DFT results

When a surface Hf atom (bonded to 6 O, and to O of the adsorbate; 1.3 Å below the adsorbate-free surface's top heavy atom; one of 2 alike) beside intact adsorbed HCOOH on clean monoclinic HfO₂(-111) surface (adsorbed at a surface density of 0.76 × 10¹⁴ per cm²) is calculated with r2SCAN ΔSCF on r2SCAN+rVV10 geometries (remark: its lab check passed, but had no case like this; its calibration, in a metal, may not carry over; at best metastable, as a reacted form is lower; less sure for a transition metal in a compound), the Hf 4f7/2 core ionization energy (relative to the vacuum level of the surface with no adsorbate, calibrated using one experimental peak) is 21.62 eV.